Calculated properties

Formula & Symmetry & Case & Theory & Remark & Result \\
\hline
cadmium telluride (CdTe) & #216 & Na on Cd's site at the Cd core of the Frank partial of interstitial type, partial with b = 1/3⟨111⟩ bounding a (111) stacking fault, ξ ∥ ⟨110⟩, lowest-energy core of those found, 1 defect per 18.5 Å of line length & HSE06 on r2SCAN geometries & the same calculation in r2SCAN missed its lab check in Si; the core shifts or is rebuilt, so it depends on the defects' spacing; includes the potential of a charged line, which depends on the cell & defect–dislocation interaction energy, attraction counted as positive, Fermi energy 0.93 eV above the valence band edge 1.39 eV; defect–dislocation interaction energy, attraction counted as positive, Fermi energy 1.49 eV above the valence band edge 0.81 eV \\
silicon carbide (SiC) & #216 & Si substituting for C at the C core of a 90° Shockley partial, Burgers vector 1/6⟨112⟩, line along ⟨110⟩, glide plane (111), core structure: glide set, with the double-period reconstruction, one defect per 12.3 Å of line & HSE06 on r2SCAN geometries & the same calculation in r2SCAN missed its lab check in Si & defect–dislocation interaction energy, attraction counted as positive, Fermi energy 0.55 eV above the valence band edge 3.51 eV; defect–dislocation interaction energy, attraction counted as positive, Fermi energy 2.23 eV above the valence band edge 3.08 eV \\
gallium nitride (GaN) & #186 & Co substituting for Ga at an a-type threading edge dislocation (TED), Burgers vector 1/3⟨11-20⟩, line along [0001], glide plane (1-100), core structure: 5/7 ring, one defect per 10.4 Å of line & dielectric-dependent r2SCAN hybrid on r2SCAN geometries & the same calculation in r2SCAN missed its lab check in Si & E_bind to the dislocation, positive when bound, EF at 51% of Eg from the valence band maximum, q_core = +1 and q_bulk = -1 1.56 eV \\
indium phosphide (InP) & #216 & interstitial copper at the 30° Shockley partial with an phosphorus core, Burgers vector 1/6⟨112⟩, line along ⟨110⟩, glide plane (111), core structure: glide set, with its core atoms paired along the line, one defect per 16.7 Å of line & dielectric-dependent r2SCAN hybrid on r2SCAN geometries & the same calculation in r2SCAN missed its lab check in Si; includes the potential of a charged line, which depends on the cell & binding energy to the dislocation (positive = attractive) for a mid-gap Fermi level, charge state -1 at the core and +1 in the bulk 0.80 eV \\
silicon (Si) & #227 & Co_Si at the 90° Shockley partial, Burgers vector 1/6⟨112⟩, line along ⟨110⟩, glide plane (111), core structure: glide set, with the double-period reconstruction, one defect per 15.4 Å of line & HSE06 on r2SCAN geometries & the same calculation in r2SCAN missed its lab check & defect–dislocation interaction energy, attraction counted as positive, Fermi energy 0.09 eV above the valence band edge 0.93 eV; defect–dislocation interaction energy, attraction counted as positive, Fermi energy 0.97 eV above the valence band edge 0.70 eV \\
Rh & Fm-3m & V on Rh's site at the 1/2⟨110⟩ edge dislocation, Burgers vector 1/2⟨110⟩, line along ⟨112⟩, glide plane (111), one defect per 9.3 Å of line & RPBE on PBEsol geometries & the same calculation in r2SCAN missed its lab check in other metals & dislocation binding energy Eb (Eb > 0 means attraction) 0.12 eV \\
gallium arsenide (GaAs) & #216 & Si_Ga at the Ga core of the perfect 60° dislocation, Burgers vector 1/2⟨110⟩, line along ⟨110⟩, glide plane (111), core structure: glide set, with a 5/7 ring and a single period, one defect per 16.0 Å of line & DFT (r2SCAN) & this method missed its lab check in Si; includes the potential of a charged line, which depends on the cell & defect–dislocation interaction energy, attraction counted as positive, Fermi energy 0.16 eV above the valence band edge 0.40 eV; defect–dislocation interaction energy, attraction counted as positive, Fermi energy 0.72 eV above the valence band edge 0.96 eV \\
Nb & Im-3m & Ag on Nb's site at the 1/2⟨111⟩ 71° mixed dislocation, Burgers vector 1/2⟨111⟩, line along ⟨111⟩, glide plane (110), one defect per 8.5 Å of line & r2SCAN on PBEsol geometries & this method missed its lab check in other metals; only the best place tried, as it's hardly bound or is repelled & dislocation binding energy Eb (Eb > 0 means attraction) 0.01 eV \\
GaP & F-43m & Si on Ga's site at the perfect screw dislocation, Burgers vector 1/2⟨110⟩, line along ⟨110⟩, core structure: glide set, reconstructed with a double period, one defect per 15.4 Å of line & DFT (r2SCAN) & this method missed its lab check in Si & defect–dislocation interaction energy, attraction counted as positive, Fermi energy 0.16 eV above the valence band edge 0.19 eV; defect–dislocation interaction energy, attraction counted as positive, Fermi energy 1.38 eV above the valence band edge 1.10 eV \\
ZnO & P63mc & N on O's site at the threading edge (a-type) dislocation, Burgers vector 1/3⟨11-20⟩, line along [0001], glide plane (1-100), core structure: 8 ring, one defect per 10.4 Å of line & DFT (r2SCAN) & this method missed its lab check in Si & binding energy to the dislocation (positive = attractive) for a mid-gap Fermi level, charge state -1 at the core and 0 in the bulk 0.70 eV; defect–dislocation interaction energy at defect charge q = +1, with attraction counted as positive 0.64 eV; defect–dislocation interaction energy at defect charge q = 0, with attraction counted as positive 0.41 eV; defect–dislocation interaction energy at defect charge q = -1, with attraction counted as positive 0.71 eV \\
aluminum (Al) & #225 & Al-site Nb impurity at the edge dislocation (b = 1/2⟨110⟩), 1/2⟨110⟩(111) slip system, dislocation line along ⟨112⟩, one defect every 9.8 Å along the dislocation & RPBE on PBEsol geometries & the same calculation in r2SCAN missed its lab check; only the best place tried, as it's hardly bound or is repelled & dislocation binding energy Eb (Eb > 0 means attraction) -0.04 eV \\
AlSb & F-43m & Fe on Al's site at the Sb core of the 30° Shockley partial, Burgers vector 1/6⟨112⟩, line along ⟨110⟩, glide plane (111), core structure: glide set, with its core atoms paired along the line, one defect per 17.5 Å of line & dielectric-dependent r2SCAN hybrid on r2SCAN geometries & the same calculation in r2SCAN missed its lab check in Si; includes the potential of a charged line, which depends on the cell & defect–dislocation interaction energy at defect charge q = -1, with attraction counted as positive 0.50 eV \\
aluminum phosphide (AlP) & #216 & Cu substituting for Al at the Al core of a 30° Shockley partial, Burgers vector 1/6⟨112⟩, line along ⟨110⟩, glide plane (111), core structure: glide set, with its core atoms paired along the line, one defect per 15.5 Å of line & HSE06 on r2SCAN geometries & the same calculation in r2SCAN missed its lab check in Si & E_bind to the dislocation, positive when bound, EF at 55% of Eg from the valence band maximum, q_core = 0 and q_bulk = -1 2.07 eV; defect–dislocation interaction energy at defect charge q = 0, with attraction counted as positive 2.69 eV \\
carbon (C) & #227 & Ti_C at a Lomer edge dislocation, Burgers vector 1/2⟨110⟩, line along ⟨110⟩, glide plane (001), core structure: 5/7 ring, one defect per 10.1 Å of line & HSE06 on r2SCAN geometries & the same calculation in r2SCAN missed its lab check in Si; the crystal between the cell's cores is strongly sheared & defect–dislocation interaction energy, attraction counted as positive, Fermi energy 0.03 eV above the valence band edge 7.02 eV; defect–dislocation interaction energy, attraction counted as positive, Fermi energy 4.49 eV above the valence band edge 8.74 eV \\
Mo & Im-3m & Nb on Mo's site at the ⟨100⟩ edge dislocation, Burgers vector ⟨100⟩, line along ⟨011⟩, glide plane (011), one defect per 8.9 Å of line & r2SCAN on PBEsol geometries & this method missed its lab check in other metals & dislocation binding energy Eb (Eb > 0 means attraction) 0.28 eV \\
gallium antimonide (GaSb) & #216 & Si substituting for Sb at the Sb core of a 30° Shockley partial, Burgers vector 1/6⟨112⟩, line along ⟨110⟩, glide plane (111), core structure: glide set, with its core atoms paired along the line, one defect per 17.3 Å of line & DFT (r2SCAN) & this method missed its lab check in Si; includes the potential of a charged line, which depends on the cell & defect–dislocation interaction energy at defect charge q = -1, with attraction counted as positive 0.22 eV \\